Calculated properties

Compound; Symmetry; Case; Method; Result
Cu₃Se₂ (copper selenide); R32, No. 155; in the Pd₃Se₂ lattice; PBEsol; bulk modulus B_0 37 GPa
CH₂Br₂; C2/c, No. 15; -; r2SCAN+D3(BJ)-ATM; volume 18.3 Å³/atom